Calculated properties

Within DD-PBE0 on HSE06 geometries, In on Ga's site next to Zn on Ga's site in wurtzite GaN in P63mc (charge 0, spin 1/2, about Cs symmetry, nucleus: Ga with 4 N at 1.93 to 1.96 Å, 1.95 Å from the atom with the most spin, mean of 2 alike) (remark: the isotropic part lacks core polarization) is found to have a Fermi contact term for ⁶⁹Ga of -72.9 MHz and a ⁶⁹Ga anisotropic hyperfine parameter b (A∥ = a + 2b) of 2.12 MHz.
Within CCSD(T)//ωB97X-D3(BJ), the gas-phase dissociative ionization e⁻ + GeMe3(NMe2) → GeMe3 + NMe2⁺ (rearranged) + 2 e⁻ (remark: not checked against measurements) is found to have a 0 K thermochemical threshold energy of 9.10 eV.
An O atom (bonded to 4 Zn; 3.07 Å from the defect) at interstitial H (charge +1; as a hydroxyl; nearest metals Zn at 2.4 Å, Zn at 2.5 Å, In at 2.7 Å, In at 2.7 Å and Zn at 3.0 Å) in amorphous In-Zn-O with In:Zn = 1:2 was studied in DFT-r2SCAN (remark: such values missed their lab check; a learned potential made the glass), where its C_Q (e²qQ/h) of ¹⁷O equals -2.75 MHz and its ηQ equals 0.63.
An O atom (bonded to 3 Ga; 3.91 Å from the defect) at interstitial H (charge +1; as a hydroxyl; nearest metals Ga at 2.3 Å, Ga at 2.3 Å, Ga at 2.5 Å, Ga at 2.5 Å and Ga at 3.1 Å) in amorphous Ga2O3 was studied in DFT-r2SCAN (remark: such values missed their lab check; a learned potential made the glass), where its C_Q (e²qQ/h) of ¹⁷O equals 4.32 MHz and its ηQ equals 0.66.
A surface Ni atom (bonded to 6 Si, and to Ti of the adsorbate; 1.4 Å below the adsorbate-free surface's top heavy atom) beside intact adsorbed Ti(OMe)4 on clean NiSi(010) surface (indexed in Pnma with b as the shortest axis) (adsorbed at an areal density of 0.89/nm²) was studied in RPBE ΔSCF on r²SCAN+rVV10 geometries (remark: its lab check passed, but had no case like this; the thin slab distorts; the surface is metastable, as it has a lower form; partly dissociated, with a bond stretched by over 18%), where its nickel 2p3/2 core-electron binding energy shift (ΔCEBE) from the same level in the substrate equals -0.24 eV.
an unsaturated bond on a Ga atom bonded to three N atoms, close to the interface of SiO2 on the polar faces of GaN (0.7 Å into the GaN from interface 1, the Ga face, (0001), of GaN against SiO2, total charge 0, reaction: among the atoms of Ga-F + H2O, a step that breaks Ga-F, Ga-O and Ga-O and forms Ga-O, Ga-O and Ga-F) was studied in DFT-r2SCAN (remark: one path at one site in one model; not checked against measurements), where its ΔE = E_final − E_initial equals -1.46 eV.
cation-codoped polar orthorhombic ZrO2 containing Ba (3.12% of cation sites) and W (3.12% of cation sites) (fully relaxed (zero stress), one Zr30BaWO64 SQS realization, single ferroelectric domain, Voigt axes 1 ∥ long lattice vector and 3 ∥ P counted from fluorite) was studied in DFT (LDA) (remark: not checked against measurements), where its e33 equals -2.12 C/m², its e31 equals -1.80 C/m², its e32 equals -1.70 C/m², its e15 equals -0.20 C/m² and its e24 equals 0.86 C/m².
The reaction GaCH3(g) + H* → GaH(CH3)* (insertion in a surface bond) at a surface Ge atom next to Ge on H:Si(001)-2×1 (A_cell = 2.36 nm²) was studied in transition-state theory on rev-vdW-DF2//r²SCAN+rVV10 (remark: not checked against measurements), where its log10(r/s⁻¹) per free site from the gas at 1 Torr and 400 °C equals 1.8, its log10(r/s⁻¹) per free site from the gas at 1 Torr and 600 °C equals 2.0, its log10(r/s⁻¹) per free site from the gas at 1 Torr and 800 °C equals 2.2, its log10(r/s⁻¹) per free site from the gas at 1 Torr and 1000 °C equals 2.4, its log10 of the rate constant (s⁻¹) for reaction from the adsorbed state at 400 °C equals 7.5 and its log10 of the rate constant (s⁻¹) for reaction from the adsorbed state at 600 °C equals 8.6.
Within harmonic transition-state theory on rev-vdW-DF2, the reaction tmeda* → CH3N(CH2)CH2CH2N(CH3)CH3* + H* on Al-terminated Ni2Al3(10-11) (tmeda: tetramethylethylenediamine) (remark: this method missed its lab check on barriers) is found to have a log10 of the rate constant of the forward reaction in s⁻¹ at 200 °C of 1.3, a log10 of the rate constant of the forward reaction in s⁻¹ at 300 °C of 3.3, a log10 of the rate constant of the forward reaction in s⁻¹ at 400 °C of 4.8, a log10 of the site-normalized backward rate constant in s⁻¹ at unit coverages, 300 °C of -2.5 and a log10 of the reactive uptake coefficient per gas-surface collision at T = 300 °C of -2.3.
The ligand transfer F* + Ga(CH3)3 → CH3* + GaF(CH3)2, which hands CH3 to a top Hf atom (originally bonded to 5 F and 1 O) on amorphous HfO2 with 6.7 F per nm² (1.19 nm² cell) was studied in r²SCAN+rVV10 (remark: not checked against measurements; one patch of a glass that a learned potential made; the surface is metastable, as it has a lower form), where its adsorption energy before reaction (negative if bound) equals -1.05 eV, its overall reaction energy, separated reactants to separated products equals 0.94 eV, its reaction energy before product desorption, relative to the separated reactants equals -0.66 eV and its E_des of the gaseous product equals 1.59 eV.
HCOOH(ads) on Ir(111) with an initial acetylacetonate coverage of 1.9 per nm² (1.61 nm² cell, acac: acetylacetonate) was studied in rev-vdW-DF2 (remark: this method missed its lab check on clean surfaces), where its adsorption energy (negative values indicate binding) equals -0.75 eV.
Within DFT-r2SCAN, GaAlAs2 in the P-4m2 structure with 6.25% Si occupancy of the As sublattice (1.4×10²¹ cm⁻³) (ordered alloy, periodic array of neutral dopants, at the undoped r2SCAN lattice, site symmetry mm2) (remark: not checked against measurements) is found to have a mean Si nearest-neighbour bond length of 2.409 Å, a shortest nearest-neighbour bond length at the silicon atom of 2.390 Å, a maximum Si–ligand bond length of 2.429 Å, a Si off-centering distance of 0.00 Å and an average bond length of the replaced host atom before doping of 2.457 Å.
the reaction Rh(CH2CHCHCH2)(Cp)* → Rh(CH2CHCCH2)(Cp)* + H* on Rh(211) precovered with 7.3 CO per nm² (slab cell with a surface area of 1.78 nm²) was studied in harmonic transition-state theory on optB88-vdW//rev-vdW-DF2 (remark: the same calculation in rev-vdW-DF2 missed its lab check on clean surfaces' barriers; may be too fast, as any rise to the separated fragments isn't counted), where its log10 of the rate constant of the forward reaction in s⁻¹ at 200 °C equals 4.6, its log10 of the rate constant of the forward reaction in s⁻¹ at 300 °C equals 6.1, its log10 of the rate constant of the forward reaction in s⁻¹ at 400 °C equals 7.1 and its common logarithm of the reaction probability per surface collision from the gas phase at 300 °C, layer blocking not included equals 0.0.
Within RPBE at r²SCAN's lattice, Ag on Cd's site next to interstitial H in zinc-blende CdTe in F-43m (charge 0, C3v symmetry) is found to have a defect bond length d_H-Te from a single-k-point calculation in the 64-site supercell of 1.717 Å.
Within r²SCAN+rVV10, a top Hf atom (originally bonded to 6 F) carrying 2 OiPr (the surface has 2 F fewer) on HfF4 (100) (1.52 nm² slab cell) (remark: a state may be metastable) is found to have a Bader charge of the Hf atom of 2.79 e, a total Bader charge on the ligands of -1.11 e, an outward movement of the Hf atom of 0.05 Å, a shortest Hf–surface bond length of 2.04 Å and a residual coordination number of the Hf atom to the surface of 4.
Within r²SCAN on HSE06 geometries, Ir incorporated on the Al sublattice (IrAl) in alpha-alumina in R-3c, No. 167 (charge +1, spin 1/2, about C3 symmetry, nucleus: O with 3 Al at 1.88 to 2.07 Å and 1 Ir at 1.99 Å, 1.99 Å from the atom with the most spin, mean of 3 alike) (remark: in a test radical the isotropic part was over 25% off the all-electron value) is found to have an isotropic hyperfine interaction with the oxygen-17 nucleus of -4.76 MHz and a ¹⁷O dipolar hyperfine coupling T (A∥ = a_iso + 2T) of -6.03 MHz.